Computed values

ZnGaON (space group Pmc21) was studied in the study of doping limits (r2SCAN, against HSE06's band edges), where its n-type doping limit below the conduction band minimum equals -0.38 eV and its p-type doping limit relative to the valence band maximum equals 1.55 eV.
the Ce<sub>5</sub>Ge<sub>3</sub>C(10-10) surface (space group P6<sub>3</sub>/mcm) was studied in r2SCAN, where its surface energy σ equals 0.97 J m⁻².